Computed values

Compound; Case; measured; Method; Remark; ω_max(Γ) [1/cm]
rutile SnO2; -0.75% biaxial strain in the (100) plane; unstrained SnO2 (rutile, P42/mnm): highest zone-centre phonon = 782 cm⁻¹ (single crystal, B2g, Raman active); DFT-PBEsol; without LO-TO splitting; 738
FeSi-type RuSi; +1.5% uniaxial strain along [001]; -; DFT (r2SCAN); without LO-TO splitting; 445